{"compound": "aqueous [Mn(C₃H₄N₂)₂(H₂O)₄]²⁺ ion", "system": "octahedral, sextet, ligand bound by 2 ring N, protonated at ring N ×2; ligand, in any protonation state: imidazole", "method": "ωB97M-V/SMD//B3LYP-D4 with 12 explicit outer waters", "total IAO charge on the outer water molecules [e]": 0.39}
{"compound": "bare (111)-oriented rhodium surface", "system": "ordered monolayer of the phosphonic acid C2H7O3P (R-PO(OH)2 → RPO3H* + ½ H2, R = ethyl), surface density 3.22 molecules per nm², 1 in each cell", "method": "optB88-vdW on rev-vdW-DF2 geometries", "remark": "not checked against measurements", "per-molecule reaction energy ΔE_r (from the uncoated surface and gaseous reactant, ΔE_r < 0 favorable) [eV]": -1.77}